Relaxed structures from a DFT study of the Te vacancy at the Cd core of the 30° Shockley partial in CdTe (F-43m)

They can include metastable forms and reference structures, such as a clean host or a free molecule. Learned potentials proposed many of the starting structures, and made any amorphous part.

The defect in the dipole's cell (Cd288Te287), relaxed in r2SCAN:
575
Lattice="24.8616 -22.7179 1.0841 23.4425 22.7179 -1.3517 0 0 18.5481" pbc="T T T"
Cd 33.187 11.877 -0.665
Cd 30.573 8.058 -0.551
Te 30.526 10.881 -0.557
Cd 17.088 11.76 -0.555
Te 27.896 7.11 -0.471
Cd 22.478 8.012 -0.464
Te 22.477 10.852 -0.491
Cd 25.149 11.818 -0.494
Te 17.125 14.617 -0.543
Te 25.171 14.652 -0.457
Cd 19.812 15.566 -0.461
Cd 27.851 15.619 -0.501
Te 19.879 18.41 -0.36
Te 27.894 18.449 -0.409
Cd 22.569 19.382 -0.353
Cd 17.436 0.375 -0.061
Te 20.361 -4.254 0.129
Te 28.423 -4.235 0.07
Cd 23.011 -3.316 0.061
Te 36.661 -4.193 0.187
Cd 31.19 -4.076 0.186
Cd 36.62 -7.072 0.316
Te 17.77 -8.037 0.353
Cd 15.042 -3.251 0.35
Cd 12.419 -7.077 0.622
Cd 39.396 -3.336 0.624
Cd 37.38 0.799 0.567
Te 9.738 -8.029 0.737
Te 12.399 -4.281 0.699
Cd 7.132 -3.279 0.857
Te 47.595 -0.494 0.878
Cd 44.94 0.466 0.948
Te 7.231 -0.447 0.972
Te 39.781 -0.542 1.075
Cd 4.596 0.502 1.099
Te 4.869 3.336 1.339
Cd 7.59 4.25 1.345
Cd 39.918 4.365 1.329
Te 7.655 7.105 1.447
Te 39.938 7.178 1.417
Te 13.114 3.173 1.615
Te 37.27 3.467 1.629
Cd 10.374 7.969 1.553
Cd 34.549 8.14 1.625
Te 34.53 10.949 1.648
Cd 13.074 11.785 1.637
Te 15.76 7.032 1.729
Cd 15.768 4.166 1.774
Cd 32.078 4.252 1.821
Te 31.917 7.078 1.754
Cd 18.434 7.979 1.812
Cd 26.52 8.054 1.84
Te 18.442 10.833 1.772
Te 26.504 10.881 1.821
Cd 21.12 11.784 1.825
Cd 29.18 11.837 1.764
Te 29.182 14.664 1.809
Te 21.253 3.303 1.92
Te 29.362 3.356 1.905
Te 23.855 7.094 1.862
Te 21.153 14.628 1.857
Cd 23.833 15.593 1.866
Cd 26.577 19.407 1.918
Cd 13.581 0.301 1.981
Cd 23.901 4.264 1.969
Te 23.893 18.431 1.959
Te 26.806 -0.527 2.143
Te 18.861 -0.492 2.25
Cd 21.485 0.479 2.155
Te 35.129 -0.446 2.262
Te 24.384 -4.262 2.383
Cd 27.053 -3.371 2.429
Te 21.704 -19.419 2.533
Cd 24.384 -18.45 2.457
Te 24.47 -15.609 2.541
Cd 27.155 -14.665 2.51
Te 27.18 -11.815 2.531
Cd 29.867 -10.894 2.539
Te 29.869 -8.031 2.49
Cd 24.449 -7.104 2.496
Te 32.608 -4.33 2.548
Cd 19.003 -3.315 2.454
Cd 35.289 -3.247 2.467
Cd 19.176 -14.624 2.635
Te 35.252 -11.879 2.623
Cd 21.822 -10.864 2.579
Te 37.953 -8.06 2.647
Te 21.783 -8.032 2.55
Cd 32.592 -7.212 2.597
Te 16.371 -4.292 2.633
Te 19.15 -11.802 2.677
Cd 16.42 -7.103 2.68
Cd 29.2 0.712 2.691
Cd 13.776 -10.854 2.858
Te 13.754 -8.043 2.923
Cd 40.656 -7.165 2.865
Te 40.712 -4.312 2.957
Cd 43.413 -3.358 3.049
Cd 11.12 -3.281 3.044
Cd 8.411 -7.072 3.063
Te 8.437 -4.255 3.156
Te 11.181 -0.476 3.331
Te 43.654 -0.52 3.288
Cd 8.571 0.535 3.273
Te 3.269 -0.471 3.412
Cd 41.046 0.532 3.379
Cd 0.62 0.483 3.472
Te 41.191 3.343 3.65
Te 8.946 3.344 3.67
Cd 38.593 8.106 3.74
Cd 11.715 4.171 3.866
Cd 35.923 4.407 3.915
Te 11.701 7.039 3.897
Te 35.902 7.211 3.931
Cd 14.396 7.95 4.044
Te 14.409 10.824 3.971
Cd 33.183 11.882 3.973
Te 17.203 3.276 4.136
Te 19.812 7.071 4.143
Cd 30.568 8.055 4.067
Te 22.476 10.86 4.147
Te 30.525 10.88 4.072
Cd 17.093 11.76 4.092
Cd 25.151 11.818 4.142
Te 17.129 14.616 4.107
Cd 27.851 15.621 4.133
Te 33.319 3.329 4.187
Cd 19.862 4.227 4.23
Cd 27.956 4.305 4.234
Te 27.891 7.117 4.155
Cd 22.481 8.022 4.178
Te 25.171 14.653 4.18
Cd 19.818 15.562 4.181
Te 27.895 18.451 4.225
Te 25.317 3.296 4.262
Te 19.882 18.407 4.28
Cd 22.573 19.377 4.288
Cd 33.548 0.52 4.36
Te 14.895 -0.512 4.491
Te 22.835 -0.493 4.486
Te 30.917 -0.534 4.482
Cd 25.46 0.466 4.481
Cd 17.509 0.467 4.571
Cd 28.401 -18.447 4.746
Te 28.417 -4.293 4.732
Cd 23.014 -3.324 4.702
Te 25.705 -19.399 4.772
Te 28.488 -15.6 4.826
Te 25.809 -8.042 4.812
Cd 28.493 -7.153 4.813
Te 20.365 -4.27 4.771
Te 36.645 -4.224 4.835
Cd 31.083 -3.401 4.768
Cd 20.43 -18.44 4.869
Te 20.475 -15.607 4.949
Cd 23.151 -14.657 4.866
Cd 31.188 -14.68 4.853
Te 23.154 -11.818 4.895
Te 31.215 -11.822 4.863
Cd 25.831 -10.888 4.851
Te 33.952 -8.089 4.917
Cd 20.427 -7.097 4.874
Cd 33.928 -10.96 4.955
Cd 17.802 -10.87 5.004
Te 17.769 -8.051 4.993
Cd 36.631 -7.098 4.959
Cd 15.023 -3.287 4.95
Te 15.123 -11.795 5.164
Cd 12.421 -7.087 5.258
Cd 39.352 -3.387 5.271
Te 9.736 -8.024 5.375
Te 12.393 -4.282 5.357
Cd 7.135 -3.282 5.486
Te 47.613 -0.5 5.53
Te 39.628 -0.523 5.646
Te 7.245 -0.449 5.598
Cd 44.972 0.469 5.613
Cd 4.606 0.503 5.739
Cd 12.488 0.296 5.828
Te 4.877 3.336 5.976
Cd 7.604 4.245 6.002
Cd 39.959 4.366 5.986
Cd 37.234 0.743 6.107
Te 7.659 7.101 6.091
Te 39.923 7.173 6.058
Te 13.032 3.162 6.183
Cd 10.384 7.943 6.242
Te 37.254 3.497 6.255
Cd 34.549 8.134 6.251
Te 34.532 10.944 6.28
Cd 13.074 11.785 6.28
Cd 15.738 4.071 6.434
Te 15.739 6.966 6.368
Te 31.898 7.128 6.4
Te 18.435 10.812 6.415
Cd 29.177 11.836 6.392
Te 29.179 14.662 6.442
Te 29.304 3.294 6.545
Cd 31.934 4.312 6.463
Te 23.86 7.082 6.49
Cd 18.403 7.952 6.453
Cd 26.521 8.048 6.476
Te 26.503 10.876 6.455
Cd 21.112 11.772 6.467
Te 21.152 14.62 6.499
Cd 23.832 15.589 6.503
Te 21.269 3.301 6.555
Cd 23.927 4.248 6.569
Te 23.895 18.427 6.601
Cd 26.582 19.402 6.558
Te 34.859 -0.516 6.74
Te 26.863 -0.489 6.784
Cd 21.487 0.474 6.793
Cd 29.515 0.469 6.773
Te 18.863 -0.488 6.881
Te 24.377 -4.264 7.026
Cd 27.033 -3.32 7.031
Cd 24.398 -18.448 7.103
Cd 27.156 -14.664 7.148
Te 29.862 -8.044 7.139
Cd 24.451 -7.103 7.129
Te 32.517 -4.271 7.083
Cd 35.222 -3.362 7.111
Cd 18.983 -3.315 7.072
Te 21.718 -19.417 7.185
Te 24.472 -15.608 7.181
Te 27.18 -11.817 7.168
Cd 21.818 -10.867 7.218
Cd 29.868 -10.9 7.181
Te 21.783 -8.036 7.191
Cd 32.552 -7.136 7.193
Cd 19.169 -14.631 7.275
Te 35.258 -11.898 7.285
Te 19.145 -11.809 7.317
Te 37.959 -8.062 7.297
Cd 16.418 -7.089 7.309
Te 16.353 -4.283 7.263
Cd 13.776 -10.854 7.492
Cd 40.656 -7.153 7.508
Te 13.755 -8.043 7.561
Te 40.704 -4.293 7.601
Cd 8.406 -7.071 7.703
Cd 43.416 -3.361 7.685
Cd 11.084 -3.218 7.676
Te 8.424 -4.257 7.795
Te 43.596 -0.515 7.908
Cd 8.643 0.428 7.91
Te 3.274 -0.475 8.05
Cd 40.976 0.503 7.982
Cd 0.625 0.481 8.127
Te 11.233 -0.486 8.161
Te 8.928 3.282 8.317
Te 41.18 3.315 8.299
Cd 38.593 8.109 8.393
Cd 11.701 4.023 8.524
Cd 35.865 4.409 8.575
Te 11.715 6.939 8.552
Te 35.9 7.208 8.56
Te 14.41 10.808 8.603
Cd 33.184 11.88 8.604
Cd 14.382 7.935 8.667
Cd 30.537 8.085 8.712
Te 30.517 10.904 8.712
Cd 17.089 11.764 8.726
Te 17.126 14.623 8.747
Te 17.199 3.226 8.781
Te 33.275 3.331 8.782
Te 19.812 7.056 8.773
Te 27.883 7.098 8.787
Cd 22.483 8.003 8.806
Te 22.48 10.845 8.781
Cd 25.15 11.819 8.773
Te 25.174 14.651 8.815
Cd 19.816 15.566 8.817
Cd 27.854 15.614 8.771
Te 25.291 3.303 8.9
Cd 19.846 4.208 8.854
Cd 27.938 4.27 8.852
Te 19.877 18.413 8.92
Te 27.899 18.446 8.864
Cd 22.57 19.381 8.925
Te 14.857 -0.564 8.963
Cd 33.495 0.527 9.014
Te 22.844 -0.489 9.117
Te 30.878 -0.52 9.066
Cd 25.479 0.478 9.079
Cd 17.435 0.372 9.213
Te 28.43 -4.269 9.334
Cd 22.995 -3.32 9.33
Te 25.709 -19.401 9.419
Cd 28.405 -18.447 9.383
Te 25.809 -8.042 9.447
Cd 28.485 -7.12 9.445
Te 20.345 -4.262 9.402
Cd 31.113 -3.359 9.382
Cd 20.423 -18.446 9.512
Te 28.486 -15.6 9.464
Cd 23.144 -14.661 9.504
Cd 31.183 -14.677 9.488
Te 23.153 -11.823 9.531
Te 31.218 -11.82 9.502
Cd 25.831 -10.887 9.487
Te 33.925 -8.04 9.521
Cd 20.421 -7.089 9.508
Te 36.629 -4.211 9.476
Te 20.465 -15.614 9.589
Cd 17.797 -10.865 9.641
Cd 33.915 -10.908 9.577
Te 17.762 -8.046 9.626
Cd 36.617 -7.092 9.595
Cd 15.044 -3.253 9.626
Te 15.119 -11.795 9.801
Cd 12.42 -7.078 9.896
Cd 39.342 -3.371 9.92
Te 9.738 -8.026 10.009
Te 12.4 -4.282 9.972
Cd 7.136 -3.278 10.131
Te 47.569 -0.492 10.161
Te 7.238 -0.447 10.247
Te 39.603 -0.51 10.297
Cd 44.911 0.465 10.252
Cd 4.604 0.503 10.376
Te 4.872 3.336 10.616
Cd 7.594 4.25 10.619
Cd 39.953 4.356 10.641
Te 7.656 7.105 10.722
Te 39.92 7.166 10.702
Cd 10.375 7.967 10.827
Cd 37.229 0.763 10.867
Te 13.117 3.172 10.89
Te 37.238 3.516 10.888
Cd 34.546 8.139 10.884
Te 34.531 10.949 10.913
Cd 13.079 11.777 10.911
Cd 15.772 4.165 11.047
Te 15.764 7.03 11.004
Te 31.893 7.142 11.025
Te 18.447 10.831 11.047
Cd 29.18 11.841 11.044
Cd 31.911 4.33 11.068
Te 23.857 7.082 11.132
Cd 18.439 7.976 11.085
Cd 26.514 8.063 11.089
Te 26.502 10.889 11.09
Cd 21.126 11.781 11.097
Te 21.159 14.625 11.13
Te 29.183 14.668 11.085
Cd 23.839 15.59 11.14
Te 21.262 3.302 11.192
Te 29.285 3.31 11.181
Cd 23.922 4.246 11.212
Te 23.899 18.428 11.231
Cd 26.583 19.403 11.191
Te 34.843 -0.532 11.323
Cd 13.588 0.301 11.261
Cd 29.453 0.48 11.29
Te 26.82 -0.492 11.414
Cd 21.485 0.476 11.416
Te 18.86 -0.494 11.525
Cd 27.023 -3.324 11.611
Cd 24.385 -18.451 11.742
Te 24.368 -4.268 11.651
Te 32.503 -4.263 11.724
Cd 19.003 -3.317 11.731
Te 21.701 -19.422 11.83
Te 24.465 -15.611 11.819
Cd 27.151 -14.668 11.786
Te 27.176 -11.82 11.806
Cd 29.865 -10.901 11.816
Te 21.777 -8.039 11.822
Te 29.859 -8.045 11.766
Cd 24.444 -7.107 11.757
Cd 32.547 -7.133 11.829
Cd 35.213 -3.381 11.777
Cd 19.163 -14.632 11.916
Te 35.255 -11.881 11.894
Cd 21.814 -10.871 11.851
Te 37.96 -8.07 11.92
Te 16.371 -4.294 11.91
Te 19.14 -11.81 11.952
Cd 16.42 -7.104 11.954
Cd 13.777 -10.856 12.134
Cd 40.648 -7.135 12.146
Te 13.754 -8.045 12.197
Cd 8.412 -7.069 12.336
Te 40.685 -4.275 12.252
Cd 43.398 -3.354 12.321
Cd 11.124 -3.281 12.318
Te 8.44 -4.252 12.431
Cd 8.577 0.536 12.548
Te 11.186 -0.476 12.608
Te 43.541 -0.508 12.553
Te 3.271 -0.473 12.683
Cd 0.624 0.482 12.74
Cd 40.902 0.496 12.711
Te 8.949 3.345 12.945
Te 41.15 3.317 12.964
Cd 38.593 8.105 13.044
Cd 11.719 4.172 13.139
Cd 35.896 4.429 13.244
Te 11.704 7.04 13.171
Te 35.893 7.228 13.193
Te 14.412 10.823 13.247
Cd 33.187 11.887 13.241
Cd 14.399 7.95 13.318
Te 17.207 3.277 13.411
Te 33.278 3.364 13.369
Te 19.817 7.07 13.417
Te 27.882 7.157 13.418
Cd 22.488 8.02 13.444
Cd 30.567 8.068 13.368
Te 22.481 10.858 13.421
Te 30.528 10.893 13.356
Cd 17.094 11.765 13.36
Cd 25.156 11.816 13.418
Te 17.13 14.621 13.372
Cd 19.819 15.565 13.449
Cd 27.853 15.62 13.412
Cd 33.432 0.578 13.525
Te 25.312 3.306 13.544
Cd 19.867 4.226 13.497
Cd 27.934 4.351 13.461
Te 25.175 14.651 13.456
Te 19.883 18.409 13.541
Te 27.898 18.451 13.501
Te 30.82 -0.53 13.607
Cd 22.573 19.378 13.555
Cd 25.454 0.473 13.715
Te 14.9 -0.51 13.772
Te 22.833 -0.493 13.755
Cd 17.515 0.468 13.848
Te 28.403 -4.297 13.935
Cd 28.403 -18.446 14.022
Te 20.369 -4.27 14.049
Cd 31.062 -3.378 14.004
Cd 23.019 -3.324 13.969
Te 25.709 -19.401 14.051
Te 28.488 -15.6 14.101
Cd 23.134 -14.664 14.142
Cd 31.188 -14.68 14.128
Te 31.214 -11.823 14.141
Cd 25.822 -10.893 14.121
Te 33.939 -8.073 14.136
Te 25.797 -8.047 14.082
Cd 28.479 -7.154 14.075
Cd 20.428 -7.098 14.145
Te 36.662 -4.236 14.098
Cd 20.389 -18.451 14.155
Te 20.457 -15.616 14.228
Te 23.145 -11.825 14.168
Cd 33.923 -10.944 14.212
Cd 36.629 -7.104 14.224
Cd 15.027 -3.286 14.226
Cd 17.802 -10.871 14.282
Te 17.77 -8.052 14.268
Te 15.123 -11.797 14.44
Cd 12.423 -7.084 14.532
Te 9.739 -8.019 14.647
Te 12.396 -4.279 14.633
Cd 39.355 -3.249 14.569
Cd 7.138 -3.283 14.761
Te 47.597 -0.497 14.782
Cd 44.95 0.468 14.842
Te 7.248 -0.449 14.871
Te 39.391 -0.424 14.964
Cd 4.61 0.503 15.009
Cd 12.49 0.297 15.105
Te 4.881 3.336 15.25
Cd 7.607 4.246 15.276
Cd 39.844 4.317 15.306
Te 39.912 7.141 15.344
Cd 29.148 0.774 15.366
Te 7.661 7.102 15.366
Te 13.033 3.163 15.458
Te 37.175 3.429 15.513
Cd 10.384 7.951 15.511
Cd 34.555 8.151 15.527
Te 15.74 6.968 15.644
Te 34.533 10.959 15.55
Cd 13.072 11.79 15.552
Cd 15.738 4.073 15.706
Te 31.92 7.103 15.678
Cd 18.405 7.953 15.723
Te 18.436 10.812 15.683
Te 26.506 10.881 15.737
Cd 21.113 11.774 15.738
Cd 29.182 11.837 15.68
Te 29.18 14.662 15.723
Te 34.584 -0.682 15.771
Te 21.264 3.302 15.833
Te 29.332 3.474 15.818
Cd 23.909 4.268 15.825
Cd 32.074 4.279 15.753
Te 23.861 7.097 15.77
Cd 26.527 8.052 15.759
Te 21.152 14.621 15.769
Cd 23.832 15.59 15.777
Cd 26.579 19.403 15.829
Te 23.894 18.428 15.869
Te 26.816 -0.503 16.08
Cd 21.496 0.476 16.065
Cd 27.064 -3.358 16.224
Te 18.872 -0.485 16.16
Te 24.394 -4.255 16.302
Te 32.507 -4.325 16.311
Cd 18.989 -3.312 16.348
Cd 24.382 -18.451 16.373
Cd 27.149 -14.669 16.42
Te 27.17 -11.822 16.44
Te 29.841 -8.05 16.411
Cd 32.548 -7.202 16.432
Cd 24.449 -7.101 16.396
Cd 35.233 -3.396 16.378
Cd 37.076 0.678 16.358
Te 21.703 -19.42 16.455
Te 24.465 -15.611 16.452
Te 35.255 -11.889 16.545
Cd 21.814 -10.87 16.492
Cd 29.857 -10.909 16.456
Te 21.783 -8.036 16.465
Te 16.359 -4.279 16.539
Cd 19.148 -14.644 16.558
Te 19.143 -11.817 16.593
Te 37.954 -8.058 16.567
Cd 16.422 -7.085 16.583
Cd 13.781 -10.847 16.768
Te 13.759 -8.036 16.835
Cd 40.651 -7.143 16.768
Te 40.715 -4.289 16.846
Cd 8.409 -7.072 16.978
Cd 43.423 -3.353 16.95
Cd 11.083 -3.217 16.95
Te 8.425 -4.258 17.07
Te 43.634 -0.517 17.152
Cd 8.641 0.428 17.186
Cd 40.975 0.403 17.213
Te 3.271 -0.473 17.315
Te 11.232 -0.485 17.437
Cd 0.62 0.482 17.378
Te 8.928 3.282 17.592
Te 41.157 3.259 17.566
Cd 38.594 8.123 17.665
Cd 11.699 4.028 17.797
Te 11.712 6.944 17.822
Te 35.898 7.255 17.841
Cd 35.965 4.459 17.873
Cd 14.379 7.938 17.94
Te 14.406 10.812 17.878
Te 19.809 7.06 18.048
Te 17.195 3.227 18.056
Te 33.368 3.23 18.059
Cd 19.839 4.214 18.129
Te 14.857 -0.563 18.234
Cd 34.63 0.683 18.23
Te 25.269 3.337 18.184
Cd 27.899 4.289 18.158
Te 22.855 -0.483 18.401
Cd 25.463 0.538 18.374
Te 25.708 -19.401 18.683
Cd 28.403 -18.448 18.653
Te 28.486 -15.6 18.735
Te 25.803 -8.038 18.723
Cd 28.471 -7.125 18.721
Cd 20.37 -18.462 18.776
Cd 23.139 -14.664 18.777
Cd 31.183 -14.675 18.761
Te 23.154 -11.823 18.805
Te 31.219 -11.817 18.775
Cd 25.831 -10.889 18.762
Cd 33.921 -10.914 18.846
Te 33.929 -8.044 18.786
Cd 20.428 -7.082 18.783
Te 20.465 -15.625 18.859
Cd 17.806 -10.856 18.915
Te 15.128 -11.779 19.075
